* amorphous oxide with a metal composition of In:Ga:Zn = 1:4:1, 13 O atoms (those within 4 Å of the defect) at an O vacancy holding one H (charge +1; as H on metal; the missing O was bonded to 1 In and 2 Ga; nearest metals Ga at 1.8 Å, Ga at 1.9 Å, In at 2.4 Å, Ga at 3.2 Å and Ga at 3.5 Å): r2SCAN (remark: not checked against measurements; a learned potential made the glass; without the cell's charged background, about 0.2 eV higher per unit of positive charge) average initial-state O 1s core-level binding energy shift relative to the same atoms in the defect-free structure 0.13 eV
* zinc-blende GaP, Li(Ga), overall spin moment 1 μB when the defect charge is -1, 0 μB when it is -2: DD-r2SCAN generalised configuration coordinate offset ΔQ between the -1 and -2 charge states 1.67 amu^½ Å, maximum atomic displacement between charge states -1 and -2 0.13 Å
* Rh(Me-amd)(CO)2(g) + CH3(g) → Rh(CH3NC(CH2)NCH3)(CO)2(g) + CH4(g), Me-amd: N,N'-dimethylacetamidinate: r2SCAN-D4//ωB97X-D3(BJ) (remark: the same calculation in ωB97M-V missed its lab check on transition metals' reaction enthalpies) ΔH of reaction at 298 K -42.2 kJ/mol
* α-Al2O3 (space group R-3c, no. 167), Si(Al)–Ca(Al) complex, charge -2, atom: Si with 3 O at 1.67 to 1.74 Å, part of the defect: PBEsol ΔSCF on r2SCAN geometries (remark: such values missed their lab check; the frozen core may make Si's shifts 10 to 20% too large) Si 2p XPS chemical shift vs. Si on the Al site (q = +1) -3.60 eV